First-principles data

Pbcn Hf0.5Zr0.5O2 (110) slab in vacuum (2 cation layers), indexed on a 5.0 × 5.7 × 5.2 Å cell, Hf and Zr in alternate planes, bare / r²SCAN+rVV10 (remark: this method missed its lab check; the film left that phase as it relaxed, and what it became depends on the search) / percentage change from bulk in the separation of cation layers 1 and 2 (labelled from the surface inwards, mean of upper and lower faces): -4.2 %
unsupported (11-20) nanosheet of 10 cation layers taken from the wurtzite polymorph of GaN (P6_3mc), with 3 HF taken up on each face per 29 Å² cell / r²SCAN+rVV10 (remark: not checked against measurements; some molecules are loosely bound and turn easily; sensitive to the arrangement of H) / bulk-referenced out-of-plane strain between cation planes 1 and 2 (labeled from the higher-vacuum-level side): 1.1 % / bulk-referenced out-of-plane strain between cation planes 2 and 3 (labeled from the higher-vacuum-level side): -0.3 % / bulk-referenced out-of-plane strain between cation planes 3 and 4 (labeled from the higher-vacuum-level side): -0.1 % / bulk-referenced out-of-plane strain between cation planes 4 and 5 (labeled from the higher-vacuum-level side): -0.4 % / bulk-referenced out-of-plane strain between cation planes 5 and 6 (labeled from the higher-vacuum-level side): 0.6 % / bulk-referenced out-of-plane strain between cation planes 6 and 7 (labeled from the higher-vacuum-level side): -1.6 %